First-principles data

Li2O (Fm-3m), (110) surface, 13.1 Å film / GGA-PBE / E_vac − E_CBM: 1.4 eV
In3NPSb (11-20) surface (P3m1), film thickness 8.1 Å / r²SCAN / E_vac − E_CBM: 4.5 eV
Zn2BeSSe2 (11-20) surface (P3m1), film thickness 5.7 Å / PBEsol+D3(BJ) / E_vac − E_CBM: 3.9 eV
SnGeSi4 (010) surface (Imm2), film thickness: 6.0 Å, termination: H / WC / E_vac − E_CBM: 3.2 eV